Simulation summary

Q: What does DD-PBE0 on HSE06 geometries give for the (Sn_{Si}–C_{Si}) defect complex in low quartz (SiO2) (charge +1, spin 1/2, about C1 symmetry, nucleus: C with 3 O at 1.26 to 1.29 Å, part of the defect, 2.53 Å from the atom with the most spin)?
A: The ¹³C Fermi contact term a is 0.11 MHz, the dipolar ¹³C hyperfine coupling constant T (A∥ = a_iso + 2T) is 1.04 MHz and the net spin within the atom's Voronoi cell is -0.001 electrons.

Task: estimate the r2SCAN+rVV10//rev-vdW-DF2 result for H atom transfer from adsorbed SiHF2 to the Si-terminated C54-TiSi2(111) surface, leaving SiF2* (remark: the same calculation in rev-vdW-DF2 missed its lab check).
Answer: activation barrier relative to the adsorbed reactant 0.23 eV

Q: What does rev-vdW-DF2 give for Ru(tmm)(CO)3 adsorbed on Al-terminated RuAl(100) precovered with 1.9 tmm per nm² (1.61 nm² cell, tmm: trimethylenemethane) (remark: this method missed its lab check on clean surfaces)?
A: The Ead (negative = bound) is -1.49 eV and the ΔE_ads relative to the clean surface (positive = weaker adsorption) is 0.04 eV.

Q: What does scalar-relativistic r2SCAN give for the Ti–Ni pair (neutral atoms, isolated) (best candidate found for the electronic ground state)?
A: The energy gap between the two lowest electronic configurations found at 1.5 Å is 0.18 eV and the energy gap between the two lowest electronic configurations found at 1.6 Å is 0.23 eV.

Task: estimate the transition-state theory on HSE06-D3(BJ)//r2SCAN+rVV10 result for bis(cyclopentadienyl)dimethylhafnium adsorbed on amorphous Ta2O5 with 4.7 OH per nm² (1.27 nm² cell, gas at 10 Pa) (remark: not checked against measurements; one patch of a glass that a learned potential made; the slab has a lower form).
Answer: log10 of the equilibrium fractional coverage by the intact molecule at 250 °C, ignoring reactions -0.7

Task: estimate the RPBE result for OH on the 0.25 ML fcc-O (2×2) precovered Ir(111) surface (molecular adsorbate, areal density 0.98 nm⁻²) (remark: not checked against measurements).
Answer: energy of adsorption, negative when adsorption is favorable -2.37 eV

Q: What does ωB97M-V/SMD//B3LYP-D4 with 12 explicit outer waters give for [TaO(OH)3(H2O)2](aq) + C4H6O5 ⇌ [Ta(C4H4O5)(OH)3(H2O)](aq) + 2 H2O (ligand, in any protonation state: L-malate) (remark: not checked against measurements, and ωB97M-V/SMD's mean absolute error on binding constants is 1.8 log units)?
A: The log_10 K (25 °C) is 5.3 and the standard Gibbs energy of reaction (ΔrG°) at 25 °C is -30.0 kJ mol⁻¹.

Q: What does rev-vdW-DF2//r2SCAN+rVV10 give for the reaction Hf(MeCp)2Me(OMe) → Hf(MeCp)2(OMe)* + Me* (Hf(MeCp)2Me(OMe) = methoxo(methyl)bis(methylcyclopentadienyl)hafnium) at a full inhibitor layer of ethanol (bound by EtOH → C2H5O* + ½ H2; 5.7 per nm²) on bare Ru(0001) (1.57 nm² cell) (remark: not checked against measurements; an unconfirmed saddle; the inhibitors move aside, over an unknown barrier)?
A: The saddle-point energy relative to the isolated reactants is 2.03 eV, the energy barrier with respect to the adsorbed state is 2.56 eV and the ΔE‡ shift of the TS level by the inhibitor (inhibited − uninhibited, best site on each) is 3.24 eV.

Q: What does transition-state theory on r2SCAN+rVV10 give for the reaction O-H* + MoO2Cl2 → O-MoO2Cl* + HCl at a full inhibitor layer of bis(dimethylamino)dimethylsilane (bound by SiMe2(NMe2)2 + H* → SiC4H12N* + C2H7N; 2.0 per nm²), less one molecule per cell, on β-Si3N4(0001) with 6.0 OH and 6.0 NH per nm² (1.50 nm² cell, gas at 10 Pa) (remark: not checked against measurements; the slab has a lower form; with estimated vibrations)?
A: The log₁₀ of the net reaction rate per surface site (s⁻¹) at 250 °C, side reactions ignored is -0.6, the log₁₀ of the net reaction rate per surface site (s⁻¹) at 400 °C, side reactions ignored is -0.5 and the log₁₀ of the net reaction rate per surface site (s⁻¹) at 550 °C, side reactions ignored is -0.4.

Q: What does DFT-HSE06 give for an a-SiO2 film with TiN(001) top and bottom electrodes and 1.7 × 10¹⁴ extra O atoms/cm² (heterointerface 1) (remark: one small model of the interface; this method failed its lab check)?
A: The SBH for electrons at the metal/oxide contact is 2.65 eV.

Task: estimate the harmonic transition-state theory on r2SCAN+rVV10//rev-vdW-DF2 result for the decomposition of chemisorbed or physisorbed CH2N to surface-bound HCN and H on Al/Co-terminated CoAl(110) (remark: the same calculation in rev-vdW-DF2 missed its lab check on barriers; the energy of spin polarization is rev-vdW-DF2's; the slab's lower magnetic state isn't used).
Answer: log10 of the forward rate constant in s⁻¹ at 200 °C 5.7, log10 of the forward rate constant in s⁻¹ at 300 °C 7.1, log10 of the forward rate constant in s⁻¹ at 400 °C 8.0 and log₁₀(k_−1/s⁻¹), reverse step, per site with θ = 1 for each reacting adsorbate, T = 300 °C 0.7

Q: What does optB88-vdW//r2SCAN+rVV10 give for the reaction O-H* + Ru(tmm)(CO)3 → O-Ru(CO)3(tmm·H)* (Ru(tmm)(CO)3 = tricarbonyl(trimethylenemethane)ruthenium) at a full inhibitor layer of trimethoxy(propyl)silane (bound by Si(nPr)(OMe)3 + H* → SiC5H13O2* + CH4O; 2.5 per nm²), less one molecule per cell, on amorphous HfO2 with 6.7 OH per nm² (1.19 nm² cell) (remark: not checked against measurements; one patch of a glass that a learned potential made)?
A: The saddle-point energy relative to the isolated reactants is 0.54 eV, the energy barrier with respect to the adsorbed state is 1.44 eV and the ΔE‡ shift of the TS level by the inhibitor (inhibited − uninhibited, best site on each) is 0.28 eV.

Task: estimate the ωB97X-D3(BJ) result for gaseous Ge(O)H (name: hydridooxogermanium).
Answer: zero-point energy correction 0.201 eV

Q: What does B2GP-PLYP-D3(BJ)//ωB97X-D3(BJ) give for the Cl-loss channel forming Co(CO)3⁻ in DEA to gaseous CoCl(CO)3 (remark: not checked against measurements; the double hybrid and the other functionals disagree; a ground state's spin is unsure)?
A: The 0 K thermochemical threshold energy is -1.24 eV.

Task: estimate the HSE06 on r2SCAN geometries result for an O atom (bonded to 3 In and 1 Zn; 2.66 Å from the defect) at an O vacancy holding one H (charge -1; as H on metal; the missing O was bonded to 2 In and 2 Zn; nearest metals Ga at 1.6 Å, In at 1.6 Å, Zn at 2.1 Å, Ga at 3.2 Å and Zn at 3.4 Å) in amorphous InGaZnO_x (In/Ga/Zn molar ratio 3/1/1) (remark: such values missed their lab check; a learned potential made the glass; it may ionize in a larger cell; metals trap two of the electrons, and in HSE06 such forms are almost never as stable as charge +1).
Answer: ¹⁷O quadrupolar coupling constant C_Q 3.34 MHz

Task: estimate the scalar-relativistic ωB97M-V result for an isolated pair of neutral Li and Zr atoms (lowest electronic state found, relative to the separate atoms) (remark: not checked against measurements).
Answer: interatomic potential energy U(r) at r = 2.4 Å -0.552 eV

Q: What does binary-encounter-Bethe (BEB) theory on Hartree-Fock orbitals with an ωB97M-V threshold give for gaseous PH2 (name: phosphorus dihydride) (remark: not checked against measurements)?
A: The ⟨σ_ion v⟩ for Maxwellian electrons at kT_e = 2 eV is 1.8e-16 m³/s, the ⟨σ_ion v⟩ for Maxwellian electrons at kT_e = 3 eV is 1.4e-15 m³/s, the ⟨σ_ion v⟩ for Maxwellian electrons at kT_e = 5 eV is 8.4e-15 m³/s and the ⟨σ_ion v⟩ for Maxwellian electrons at kT_e = 10 eV is 3.9e-14 m³/s.

Task: estimate the optB88-vdW//rev-vdW-DF2 result for adsorbed CH3NCCH2 on the Si-terminated (011) facet of IrSi (axes chosen so that b < a < c) (remark: the same calculation in rev-vdW-DF2 missed its lab check).
Answer: Ead (negative = bound) -2.50 eV and energy of formation from CH4(g), NH3(g) and H2(g) 2.53 eV

Task: estimate the r2SCAN molecular dynamics result for the recoil ejection of SiCl from the surface of Si(111), with one H on each top Si atom, then modified (added HCl: 0.9 per nm²) (kick along the outward normal to the group SiCl as a whole, which has 3 Si-Si bonds to the surface and whose Si lies 2.24 Å below the highest atom, 1.15 nm² cell at 0 K, one trajectory after a recoil of 9.623 eV).
Answer: ΔPE at 9.68 fs 0.90 eV, ΔPE at 20.16 fs 2.76 eV, ΔPE at 33.91 fs 4.83 eV, ΔPE at 49.29 fs 6.16 eV, ΔPE at 69.09 fs 7.25 eV and ΔPE at 93.29 fs 7.79 eV

Q: What does RPBE//rev-vdW-DF2 give for NH adlayer on the Al/Ni-terminated NiAl(110) surface (surface cell area 0.94 nm²) (remark: not checked against measurements; the surface itself rearranges)?
A: The average formation energy per adsorbate at a coverage of 10.7 nm⁻², relative to gas-phase NH3 and H2 is 0.28 eV and the average formation energy per adsorbate at a coverage of 12.8 nm⁻², relative to gas-phase NH3 and H2 is 0.48 eV.

Q: What does PBE0-D3(BJ) give for the gas-phase reaction [WO2Cl2]2 → 2 WO2Cl2 (remark: not checked against measurements)?
A: The Δ_dissH(298 K) is 66.0 kJ mol⁻¹ and the reaction entropy change at 298 K, 1 bar is 195 J/(mol K).

Q: What does PBEsol ΔSCF on r2SCAN geometries give for an N atom (bonded to 1 Al at 1.86 Å and 3 Ti at 1.97 to 2.03 Å; bonded to the added Al; in the electrode's outer plane) at Al on Ti's site (0.9 Å outside the electrode's outer plane) in a stack of metal-insulator-metal stack (amorphous HfO2, TiN(001) electrodes, O excess of 5.2 atoms/nm²) (remark: atoms' shifts narrowly missed their lab check; one small model of the interface; the stack has a lower, rebuilt form; includes a wider rearrangement of the stack; atoms move off their sites)?
A: The N 1s XPS peak position in binding energy (EF = 0, calibrated to one measured peak) is 396.04 eV, the N 1s binding energy shift with respect to the average peak position within the electrode without the defect is -1.46 eV, the initial-state (IS) core-level shift ΔEIS of N 1s, with the mean binding energy inside the electrode of the defect-free system taken as zero is -1.57 eV and the final-state (FS) part of the nitrogen 1s photoemission shift from the average line inside the electrode before the defect is introduced is 0.11 eV.

Task: estimate the scalar-relativistic Hartree-Fock result for an isolated pair of neutral Se and Sr atoms (lowest electronic state found, relative to the separate atoms) (remark: not checked against measurements).
Answer: interatomic potential energy U(r) at r = 2.2 Å 0.251 eV and interatomic potential energy U(r) at r = 2.4 Å -1.017 eV

Task: estimate the HSE06 (partly with r2SCAN force constants) + T-matrix and Boltzmann transport result for the point defect Be_{C} in zinc-blende SiC (BTE-RTA, T = 300 K, n_def = 1 × 10^20 cm^-3, charge q = +4, Be relaxed into a vacancy–Be_i-like complex, phonon–electron scattering omitted) (remark: the same calculation in r2SCAN missed its lab check on dopants that give free carriers; the defect's scattering is probably a little low; may not be converged in the phonon mesh; from a small supercell, whose images affect the defect strongly).
Answer: frequency at which the cumulative κL reaches 50% of its total 2.1 THz and mean free path below which phonons carry 50% of the heat 2700 nm